DFT results

| Formula | Space group | Case | Theory | Result |
|---|---|---|---|---|
| Sc₂AsO | R3̄m | germanium incorporated on the arsenic sublattice (GeAs), substitution level 1/7 | MS-B86bl | DOS near E_F (about ±0.4 eV) 0.376 states/eV per atom |
| Sc4BiS3 | Pmmm | - | OFR2 | DOS near E_F (about ±0.4 eV) 0.534 states/eV per atom |
| Ta₂WCN₂ | P1 | oxygen incorporated on the nitrogen sublattice (ON) (site 2 of 2), substitution level 1/12 | LDA | DOS near E_F (about ±0.4 eV) 0.212 states/eV per atom |
| La₂Pt₃AuAl₄ | P4̄m2 | neutral native lanthanum interstitial (Laᵢ), supercell of 40 atoms | LDA | DOS near E_F (about ±0.4 eV) 0.563 states/eV per atom |
| Si₁₁C₃ | Cm | antimony incorporated on the silicon sublattice (SbSi) (site 7 of 11), substitution level 1/33 | GFN1-xTB (tight binding) | DOS near E_F (about ±0.4 eV) 0.138 states/eV per atom |
| Y2FePt3Ge4 | P-4m2 | neutral Fe-on-Ge antisite (site 3 of 3), 30-atom cell | r²SCAN | DOS near E_F (about ±0.4 eV) 0.492 states/eV per atom; spin polarisation in the vicinity of the Fermi level -13.50 %; net spin magnetisation per cell 10.71 μ_B; largest local spin magnetic moment μ_spin 3.023 μ_B |
| Sc₄BiAs₂ | P2₁/m | - | vdW-DF2 | DOS near E_F (about ±0.4 eV) 0.684 states/eV per atom |
| A15 V3Si | Pm-3n | Ni substituting for V, 1 in 24 | HSE06 | DOS near E_F (about ±0.4 eV) 0.747 states/eV per atom |
| HfTa₂Si₂ | P4/mbm | neutral silicon-on-hafnium antisite (SiHf), supercell of 40 atoms | TM | DOS near E_F (about ±0.4 eV) 0.331 states/eV per atom |
| Ti2SiAs3 | P-4m2 | Ta substituting for Ti, 1 in 8 | rev-vdW-DF2 | DOS near E_F (about ±0.4 eV) 0.336 states/eV per atom |
| Ca2MgZn3 | P63/mmc | Ag substituting for Mg, 1 in 6 | HSE06 | DOS near E_F (about ±0.4 eV) 0.440 states/eV per atom |
| Fe₆BGe₂ | P6̄2m | neutral missing germanium atom (VGe), supercell of 27 atoms | TM | DOS near E_F (about ±0.4 eV) 0.641 states/eV per atom; spin polarisation in the vicinity of the Fermi level -39.58 %; net spin magnetisation per cell 39.44 μ_B; largest local spin magnetic moment μ_spin 2.441 μ_B |
| Ti₃Ru | P4/mmm | tantalum incorporated on the titanium sublattice (TaTi) (14-fold site), substitution level 1/24 | MS1 | DOS near E_F (about ±0.4 eV) 1.077 states/eV per atom |
| ordered Ta₀.₅Nb₀.₅W | F4̄3m | zirconium incorporated on the tantalum sublattice (ZrTa), 12.5% Zr-doped | r2SCAN+SOC | DOS near E_F (about ±0.4 eV) 0.738 states/eV per atom |
| Nb₂IrSi₂ | C2/m | neutral missing iridium atom (VIr), supercell of 30 atoms | GGA-PBEsol | DOS near E_F (about ±0.4 eV) 0.500 states/eV per atom |
| YRhPt | Imma | neutral missing yttrium atom (VY), supercell of 36 atoms | HSE06 | DOS near E_F (about ±0.4 eV) 0.584 states/eV per atom |